- NaBaCdBi (P4/nmm): DFT (PBEsol) bulk modulus B0 25 GPa
- Sr2TiOsO6 (Fm-3m): r2SCAN meta-GGA ΔEf -2.71 eV per atom
- Ag3Cu2NiSn2 (R3m): DFT (PBEsol) ΔEf 0.02 eV per atom
- Al2SeSCl2 (Pm), +2.4% uniaxial strain along [010]: QSGW computed bandgap energy 6.14 eV
- Pt2Ni3B2 (C2/m): DFT (PBEsol) electronic density of states near the Fermi level (within about 0.2 eV) 0.491 states/eV per atom
- BaRuGa6 (P4/mmm): r2SCAN meta-GGA electronic density of states near the Fermi level (within about 0.2 eV) 0.432 states/eV per atom
- RbKCu2C4 (P-4m2), at 4 GPa: r2SCAN meta-GGA electron effective mass m* 0.31 m_0
- CaCu6Ga2 (P4/mmm), on the lattice of CaCu6Si2: PET-OMAD-S (machine-learned potential) bulk modulus B0 122 GPa